Calculated properties

| crystal | system | method | remark | result |
|---|---|---|---|---|
| slab model of the monoclinic HfO2 (110) surface (P21/c, free-standing, 8 cation layers) | biaxial strain ε = -1.5%, bare surfaces | one-shot HSE06 on r2SCAN+rVV10 orbitals and geometries | this method missed its lab check; the k-mesh can miss a band edge | bulk-referenced ionization potential (average of the two surfaces) 7.05 eV |
| substrate-free Hf0.5Zr0.5O2 film with a thickness of 3 cation layers, cut parallel to the (100) plane of the polar Pca21 crystal | bulk P_s along c, interleaved Hf and Zr atomic layers, nothing adsorbed, faces named from the direction of P_s as cut | HSE06 on r2SCAN+rVV10 geometries | not checked against measurements; the film left that phase as it relaxed, and what it became depends on the search; the k-mesh can miss a band edge | ionisation energy E_I on the P+ side 8.30 eV; ionization potential (IP) of the negative polar face 8.30 eV; electron affinity E_vac − E_C on the side with positive bound polarization charge 3.05 eV; electron affinity (negative polarization face) 3.04 eV; computed E_gap (counting any surface states) 5.26 eV |
| slab model of the monoclinic ZrO2 (111) surface (P21/c, free-standing, 5 cation layers) | with 2 adsorbed H2O per face in a 49 Å² surface unit cell | one-shot HSE06 on r2SCAN+rVV10 orbitals and geometries | this method missed its lab check; sensitive to the arrangement of H; the k-mesh can miss a band edge | bulk-referenced ionization potential (average of the two surfaces) 7.59 eV |